First-principles data

At the DFT (r2SCAN) level, Ni3Pd5 [#123] shows a density of 10.93 g/cm³, an energy above competing phases of 18 meV/atom, a cohesive energy of 4.31 eV/atom and a states at Fermi level of 1.01 per eV per atom. According to r2SCAN+rVV10, hexagonal GST124 [#166] has a density of 6.33 g/cm³ and a cohesive energy of 2.91 eV/atom. Experiment gives it a density of 6.467 g/cm³ (stable, layered, calculated from lattice parameters). According to DFT (r2SCAN), PbSb2O6-type calcium metaantimonate [#162] has a density of 5.23 g/cm³, an energy above competing phases of -78 meV/atom and a cohesive energy of 4.76 eV/atom. According to DFT (r2SCAN), Ca3Al2P4 [#15] has a density of 2.47 g/cm³, an energy above competing phases of -35 meV/atom and a cohesive energy of 4.19 eV/atom. Measurements on it find a density of 2.474 g/cm³ (monoclinic, 200 K, calculated from X-ray cell). According to DFT (r2SCAN), indium oxyhydroxide (InO(OH)) [#31] has a density of 6.12 g/cm³, an energy above competing phases of -3 meV/atom and a cohesive energy of 4.16 eV/atom. When it is measured, the density is 6.25 g/cm³ (X-ray density). At the r2SCAN+D4 level, ikunolite (Bi4S3) shows a density of 7.66 g/cm³, an energy above competing phases of 41 meV/atom and a states at Fermi level of 0.12 per eV per atom. In the lab, Bi4S3 (R-3m) shows a density of 7.97 g/cm³ (ikunolite). At the DFT (r2SCAN) level, Cu3Au-type Pt3In shows a density of 17.97 g/cm³, an energy above competing phases of -38 meV/atom, a cohesive energy of 5.29 eV/atom and a states at Fermi level of 0.78 per eV per atom. Measurements on Pt3In (Pm-3m) find a density of 18.33 g/cm³ (yixunite). According to r2SCAN+rVV10, tetragonal PdO [P42/mmc] has a density of 8.21 g/cm³, an energy above competing phases of -124 meV/atom, a cohesive energy of 4.24 eV/atom and a states at Fermi level of 0.18 per eV per atom. Measurements on it find a density of 8.3 g/cm³ and a cohesive energy of 741 kJ/mol, or 3.84 eV per atom (heats of formation).